With r2SCAN + spin-orbit coupling, we obtain for hexagonal MoO$_3$ (molybdic oxide) in P6$_3$, #173 a SOC-induced valence-band spin splitting of 12 meV, a SOC-induced conduction-band spin splitting of 0.00 meV and a conduction-band spin-splitting coefficient α of 0.07 eV Å.